Computed values

r2SCAN meta-GGA gives KFeAs2 in Cm a largest atomic magnetic moment of 2.95 Bohr magnetons, a magnetisation μ0M of 0.00 T, a spin polarization ratio at the Fermi energy (absolute value) of 0.0 % and a magnetic energy difference ΔE = E_other − EFM (lowest-energy other order) of -330 meV per magnetic atom.
r2SCAN meta-GGA predicts that Ca2Mn2NiSi3 in P4/nmm has a D_calc of 3.86 g cm⁻³, an energy above the lowest-energy combination of other phases of 6 meV per atom, an atomisation energy per atom of 4.20 eV atom⁻¹ and a DOS at EF of 0.36 per eV per atom.
r2SCAN meta-GGA gives TlPo2O6 in Immm a D_calc of 10.10 g cm⁻³, an energy above the lowest-energy combination of other phases of 159 meV per atom, an atomisation energy per atom of 3.39 eV atom⁻¹ and a DOS at EF of 0.55 per eV per atom.
r2SCAN meta-GGA predicts that LiBH4 (lithium borohydride) in P6_3 has a magnetic moment per atom of 0.00 μ_B/atom.
r2SCAN meta-GGA predicts that LaNi4C in P6/mmm has a formation energy per atom of -0.18 eV atom⁻¹.
r2SCAN meta-GGA predicts that Pd3Bi in Pm-3m has a magnetic moment per atom of 0.00 μ_B/atom.
r2SCAN meta-GGA gives VTc2Ga in Fm-3m a D_calc of 9.53 g cm⁻³, an atomisation energy per atom of 5.32 eV atom⁻¹ and a DOS at EF of 0.86 per eV per atom.
r2SCAN+U predicts that RbCoO2 in Ama2 has a magnetic moment per atom of 0.00 μ_B/atom.
DFT (PBE) gives rhombohedral HgMnO3 a bulk elastic modulus of 179 GPa.
r2SCAN meta-GGA predicts that Y2CrRu3 in P63/mmc has a D_calc of 8.27 g cm⁻³, an energy above the lowest-energy combination of other phases of 31 meV per atom, an atomisation energy per atom of 5.34 eV atom⁻¹ and a DOS at EF of 0.64 per eV per atom.
r2SCAN+U gives MnUO4 (manganese uranate) in R-3m a computed bandgap energy of 1.46 eV.
r2SCAN meta-GGA gives Au2TlP2 in Cmcm a D_calc of 10.31 g cm⁻³, an atomisation energy per atom of 3.34 eV atom⁻¹ and a DOS at EF of 0.29 per eV per atom.
DFT (PBE) predicts that Yb3As2 in R-3 has a volume per atom of 25.9 A^3/atom.
r2SCAN+rVV10 gives Nb2ClF7 in Cm a formation energy per atom of -3.01 eV atom⁻¹.
r2SCAN meta-GGA gives NbMoO4 in I4_1md a formation energy per atom of -2.43 eV atom⁻¹.
r2SCAN+rVV10 gives KNi3Te3 in Immm (remark: the magnetic order is undecided) a magnetic moment per atom of 0.27 μ_B/atom.
As measured, HgIn2Te4 (phase not stated) has a smallest direct gap of 0.94 eV. HSE06 hybrid DFT predicts that HgIn2Te4 in C2/m has a computed smallest direct band-gap energy Eg,dir of 1.57 eV.
r2SCAN+rVV10 gives Na2BiSb in P212121 a formation energy per atom of -0.39 eV atom⁻¹.
r2SCAN meta-GGA predicts that CuIrF7 in C2/m has a largest atomic magnetic moment of 0.82 Bohr magnetons, a magnetisation μ0M of 0.00 T and a magnetic energy difference ΔE = E_other − EFM (lowest-energy other order) of -10 meV per magnetic atom.
r2SCAN+rVV10 predicts that TaCS in P-3m1 has a volume per atom of 15.2 A^3/atom.
r2SCAN meta-GGA gives LiGd2BeAl2 in C2/m a shear modulus of 44.1 GPa and a Young's modulus (Y) of 107 GPa.
r2SCAN meta-GGA predicts that FeB3 in C2/m has a volume per atom of 7.4 A^3/atom.
r2SCAN+rVV10 gives K2TcCl6 (potassium hexachlorotechnetate) in Fm-3m a formation energy per atom of -1.71 eV atom⁻¹.
r2SCAN+U gives Ra2TiTcO6 in Amm2 a formation energy per atom of -2.84 eV atom⁻¹.
HSE06+D3 predicts that KY2BiS6 in Cm has a computed smallest direct band-gap energy Eg,dir of 2.95 eV, a D_calc of 4.01 g cm⁻³ and an energy above the lowest-energy combination of other phases of 108 meV per atom.
r2SCAN+rVV10 predicts that BaMgI4 in P4/nbm has a D_calc of 4.35 g cm⁻³, an energy above the lowest-energy combination of other phases of 66 meV per atom and an atomisation energy per atom of 3.24 eV atom⁻¹.
r2SCAN+rVV10 predicts that Cs2BaSrI6 in C2/m has a D_calc of 4.28 g cm⁻³, an energy above the lowest-energy combination of other phases of 26 meV per atom and an atomisation energy per atom of 3.37 eV atom⁻¹.
r2SCAN meta-GGA predicts that Sr2NiFeO6 in I4/mmm has a formation energy per atom of -2.05 eV atom⁻¹.
DFT (PBE) predicts that LuHfNbO6 in Pc has a formation energy per atom of -3.19 eV atom⁻¹.
r2SCAN meta-GGA gives Li3CuW2O8 in R-3m a volume per atom of 11.0 A^3/atom.
r2SCAN+rVV10 gives Ba2AsF in P4/nmm a magnetic moment per atom of 0.00 μ_B/atom.
r2SCAN meta-GGA predicts that Sr8Fe3N8 in C2/m has a D_calc of 4.56 g cm⁻³, an energy above the lowest-energy combination of other phases of 13 meV per atom, an atomisation energy per atom of 4.29 eV atom⁻¹ and a DOS at EF of 0.25 per eV per atom.